Calculated properties

r2SCANh predicts that TlIO₃ [R3m, #160] has a computed Eg (direct) of 3.88 eV, a computed fundamental gap including spin–orbit effects of 3.67 eV, a density ρ of 6.79 g/cm³ and an E_compound − E_competing phases of -6 meV/atom. When it is measured, the density is 6.8 g/cm³ (trigonal). r2SCAN predicts that the (101) surface of YMoC2 [Pnma] has a surface energy σ of 1.64 J/m^2. r2SCAN predicts that GdYPb [P6₃/mmc, #194] has a net spin moment of 2.99 μ_B/atom. r2SCAN+U gives Li₃FeNbO₅ [Cm, #8] (gap: HSE06, wavelength: 589, thickness: 500) a computed Kane energy EP of the lowest direct interband transition of 0.00 eV. r2SCAN gives BaCa₃B₁₆O₂₈ [Pm, #6] a V/N of 8.3 Å³ per atom. r2SCAN+rVV10 predicts that HoTiO3Cl [C2/m] has an E_form of -3.49 eV atom⁻¹. PBE gives AlTiTaO₆ [Fdd2, #43] a V/N of 11.7 Å³ per atom. r2SCAN gives TaWB₈ [R3m, #160] a density ρ of 9.10 g/cm³, an atomization energy per atom of 6.75 eV atom⁻¹ and a density of states at the Fermi energy of 0.13 per eV per atom. r2SCAN+rVV10 gives CaHf₃Se₆Cl₂ [R3̄m, #166] a net spin moment of 0.00 μ_B/atom. r2SCAN gives Fe₃Co [P4/mmm, #123] a density ρ of 8.17 g/cm³, an E_compound − E_competing phases of -1 meV/atom and a density of states at the Fermi energy of 0.32 per eV per atom. r2SCAN gives TiS [R-3m] a maximum magnetic moment on an individual atom of 1.05 μB, a μ0M of 0.00 T and a magnitude of the spin polarisation of the Fermi-level density of states of 0.0 %. PBE predicts that ScMgSi [Pnma, #62] has a density ρ of 2.82 g/cm³, an E_compound − E_competing phases of 79 meV/atom, an atomization energy per atom of 3.87 eV atom⁻¹ and a density of states at the Fermi energy of 0.74 per eV per atom.